DFT results

Crystal & Symmetry & Method & Remark & Result \\
\hline
cubic MgFe$_{3}$C & No. 221 & DFT (r2SCAN) & doubtful & Hill shear modulus 38.45 GPa; Hill-averaged Young's modulus 105.9 GPa; elastic modulus C$_{11}$ 235.7 GPa; elastic modulus C$_{12}$ 96.57 GPa; elastic modulus C$_{44}$ 25.27 GPa; Poisson's ratio (Voigt–Reuss–Hill average) 0.377 \\
orthorhombic Ag$_{4}$Sc$_{4}$Cd$_{3}$InAl$_{4}$ & No. 71 & PET-MAD-S 1.6 (machine-learned potential) & - & Hill shear modulus 33.77 GPa; Hill-averaged Young's modulus 88.00 GPa; highest zone-center phonon frequency of the computed cell 274.0 cm-1; excess enthalpy over a mechanical mixture of Pmmm AgScInAl and Pmmm AgScCdAl 0.903 meV atom⁻¹; Poisson's ratio (Voigt–Reuss–Hill average) 0.303; longitudinal acoustic velocity (polycrystalline average) 4.351 km/s \\
monoclinic Sc$_{2}$Bi$_{3}$SbTe$_{9}$ & No. 8 & MACE-MPA-0+D3(BJ) (machine-learned potential) & - & Hill shear modulus 18.87 GPa; Hill-averaged Young's modulus 47.18 GPa; Poisson's ratio (Voigt–Reuss–Hill average) 0.250 \\
triclinic CuMnGaSeS$_{2}$ & No. 1 & PET-OMat-S (machine-learned potential) & not the ground state & Hill shear modulus 24.10 GPa; Hill-averaged Young's modulus 64.33 GPa; highest zone-center phonon frequency of the computed cell 341.1 cm-1; excess enthalpy over a mechanical mixture of Cm CuMnGaS$_{3}$ and Cm CuMnGaSe$_{3}$ 1.428 meV atom⁻¹; Poisson's ratio (Voigt–Reuss–Hill average) 0.335; longitudinal acoustic velocity (polycrystalline average) 4.713 km/s \\
monoclinic ordered Cd$_{0.8}$Zn$_{0.2}$S$_{0.6}$Se$_{0.4}$ & No. 8 & Stillinger-Weber (force field) & - & Hill shear modulus 36.11 GPa; Hill-averaged Young's modulus 90.72 GPa; Poisson's ratio (Voigt–Reuss–Hill average) 0.256; longitudinal acoustic velocity (polycrystalline average) 4.631 km/s; v$_{t}$ (polycrystal) 2.652 km/s; Debye temperature from elastic wave velocities 300.5 K \\
monoclinic Li$_{2}$PdZnO$_{4}$ & No. 10 & MACE-MPA-0 (machine-learned potential) & - & Hill shear modulus 37.67 GPa; Hill-averaged Young's modulus 99.89 GPa; highest zone-center phonon frequency of the computed cell 470.9 cm-1; Poisson's ratio (Voigt–Reuss–Hill average) 0.326; longitudinal acoustic velocity (polycrystalline average) 5.243 km/s; v$_{t}$ (polycrystal) 2.665 km/s \\
trigonal Ca$_{6}$Cu$_{2}$Au & No. 162 & PET-MAD-S 1.6 (machine-learned potential) & - & Hill shear modulus 11.43 GPa; Hill-averaged Young's modulus 30.55 GPa; elastic modulus C$_{11}$ 43.14 GPa; elastic modulus C$_{12}$ 24.59 GPa; elastic modulus C$_{13}$ 24.88 GPa; elastic modulus C$_{33}$ 45.47 GPa \\
monoclinic Mg$_{10}$Ag$_{12}$CdPb & No. 12 & PET-OMat-S (machine-learned potential) & - & Hill shear modulus 21.09 GPa; Hill-averaged Young's modulus 56.65 GPa; highest zone-center phonon frequency of the computed cell 243.0 cm-1; excess enthalpy over a mechanical mixture of Immm Mg$_{5}$Ag$_{6}$Pb and Immm Mg$_{5}$Ag$_{6}$Cd 0.392 meV atom⁻¹; Poisson's ratio (Voigt–Reuss–Hill average) 0.343; longitudinal acoustic velocity (polycrystalline average) 3.620 km/s \\
hexagonal Ta$_{3}$Se$_{4}$ & No. 176 & PET-OMat-S (machine-learned potential) & - & Hill shear modulus 43.93 GPa; Hill-averaged Young's modulus 110.3 GPa; elastic modulus C$_{11}$ 106.7 GPa; elastic modulus C$_{12}$ 40.52 GPa; elastic modulus C$_{13}$ 59.04 GPa; elastic modulus C$_{33}$ 174.5 GPa \\
hexagonal KAgLa$_{2}$Cd$_{2}$F$_{12}$ & No. 174 & PET-MAD-S 1.6 (machine-learned potential) & - & Hill shear modulus 24.85 GPa; Hill-averaged Young's modulus 68.02 GPa; elastic modulus C$_{11}$ 118.8 GPa; elastic modulus C$_{12}$ 75.41 GPa; elastic modulus C$_{13}$ 64.42 GPa; elastic modulus C$_{33}$ 131.7 GPa \\
CdZn5Se4S2 & P31m & Stillinger-Weber (force field) & - & Hill shear modulus 35.24 GPa; Hill-averaged Young's modulus 92.21 GPa; elastic modulus C$_{11}$ 132.6 GPa; elastic modulus C$_{12}$ 60.14 GPa; elastic modulus C$_{13}$ 51.24 GPa; elastic modulus C$_{33}$ 130.7 GPa \\
tetragonal ordered ZnSe$_{0.25}$S$_{0.25}$Te$_{0.5}$ & No. 82 & PET-MAD-S 1.6+D3(BJ) (machine-learned potential) & - & Hill shear modulus 27.30 GPa; Hill-averaged Young's modulus 70.80 GPa; highest zone-center phonon frequency of the computed cell 291.5 cm-1; excess enthalpy over a mechanical mixture of I$\bar{4}$2d Zn$_{2}$SeTe and I$\bar{4}$2d Zn$_{2}$STe 1.393 meV atom⁻¹; Poisson's ratio (Voigt–Reuss–Hill average) 0.297; longitudinal acoustic velocity (polycrystalline average) 4.182 km/s \\
tetragonal Pt$_{8}$In & No. 139 & MACE-MPA-0 (machine-learned potential) & - & Hill shear modulus 53.40 GPa; Hill-averaged Young's modulus 148.4 GPa; elastic modulus C$_{11}$ 310.5 GPa; elastic modulus C$_{12}$ 167.5 GPa; elastic modulus C$_{13}$ 196.8 GPa; elastic modulus C$_{33}$ 268.6 GPa \\
monoclinic Bi$_{2}$Te$_{2}$O & No. 12 & r²SCAN+D3(BJ) & - & Hill shear modulus 14.79 GPa; Hill-averaged Young's modulus 38.85 GPa; Poisson's ratio (Voigt–Reuss–Hill average) 0.314 \\
orthorhombic KPdH & No. 63 & DFT (PBEsol) & - & Hill shear modulus 9.29 GPa; Hill-averaged Young's modulus 24.37 GPa; Poisson's ratio (Voigt–Reuss–Hill average) 0.311; longitudinal acoustic velocity (polycrystalline average) 3.009 km/s; v$_{t}$ (polycrystal) 1.575 km/s \\
tetragonal Hf$_{4}$CoAg & No. 123 & DFT (r2SCAN) & doubtful & Hill shear modulus 61.96 GPa; Hill-averaged Young's modulus 159.4 GPa; elastic modulus C$_{11}$ 227.0 GPa; elastic modulus C$_{12}$ 55.23 GPa; elastic modulus C$_{13}$ 98.83 GPa; elastic modulus C$_{33}$ 161.4 GPa \\
tetragonal Sc$_{2}$VAsO$_{8}$ & No. 119 & hybrid DFT (HSE06) & - & Hill shear modulus 63.18 GPa; Hill-averaged Young's modulus 167.6 GPa; elastic modulus C$_{11}$ 268.7 GPa; elastic modulus C$_{12}$ 67.95 GPa; elastic modulus C$_{13}$ 114.4 GPa; elastic modulus C$_{33}$ 346.0 GPa \\
AuBa2N & R-3m & MACE-MPA-0+D3(BJ) (machine-learned potential) & - & Hill shear modulus 17.72 GPa; Hill-averaged Young's modulus 46.45 GPa; elastic modulus C$_{11}$ 60.79 GPa; elastic modulus C$_{12}$ 28.18 GPa; elastic modulus C$_{13}$ 29.53 GPa; elastic modulus C$_{33}$ 72.94 GPa \\
orthorhombic LuCuSrSe$_{3}$ & No. 63 & PET-OMat-S (machine-learned potential) & - & Hill shear modulus 18.25 GPa; Hill-averaged Young's modulus 48.83 GPa; Poisson's ratio (Voigt–Reuss–Hill average) 0.338; longitudinal acoustic velocity (polycrystalline average) 3.386 km/s; v$_{t}$ (polycrystal) 1.677 km/s; Debye temperature from elastic wave velocities 194.2 K \\
rhombohedral Al$_{2}$PbBr$_{6}$ & No. 146 & rev-vdW-DF2 & - & Hill shear modulus 5.29 GPa; Hill-averaged Young's modulus 13.57 GPa; elastic modulus C$_{11}$ 21.98 GPa; elastic modulus C$_{12}$ 6.93 GPa; elastic modulus C$_{13}$ 4.20 GPa; elastic modulus C$_{33}$ 19.87 GPa \\
monoclinic ordered Zn$_{0.2}$Cd$_{0.8}$S$_{0.4}$Te$_{0.6}$ & No. 8 & PET-OMat-S (machine-learned potential) & - & Hill shear modulus 16.44 GPa; Hill-averaged Young's modulus 43.44 GPa; highest zone-center phonon frequency of the computed cell 266.1 cm-1; Poisson's ratio (Voigt–Reuss–Hill average) 0.321; longitudinal acoustic velocity (polycrystalline average) 3.449 km/s; v$_{t}$ (polycrystal) 1.769 km/s \\
trigonal CsMgTlCl$_{6}$ & No. 149 & DFT (PBEsol) & - & Hill shear modulus 6.36 GPa; Hill-averaged Young's modulus 16.89 GPa; elastic modulus C$_{11}$ 30.98 GPa; elastic modulus C$_{12}$ 14.94 GPa; elastic modulus C$_{13}$ 10.95 GPa \\
rhombohedral In$_{3}$Al$_{2}$N$_{2}$P$_{3}$ & No. 160 & DFT (PBEsol) & - & Hill shear modulus 39.93 GPa; Hill-averaged Young's modulus 104.7 GPa; elastic modulus C$_{11}$ 151.2 GPa; elastic modulus C$_{12}$ 63.16 GPa; elastic modulus C$_{13}$ 55.99 GPa; elastic modulus C$_{33}$ 181.5 GPa \\
orthorhombic MgSc$_{6}$Ir$_{5}$ & No. 71 & SevenNet-0 (machine-learned potential) & - & Hill shear modulus 27.86 GPa; Hill-averaged Young's modulus 78.33 GPa; Poisson's ratio (Voigt–Reuss–Hill average) 0.406; longitudinal acoustic velocity (polycrystalline average) 4.213 km/s; v$_{t}$ (polycrystal) 1.678 km/s; Debye temperature from elastic wave velocities 217.8 K \\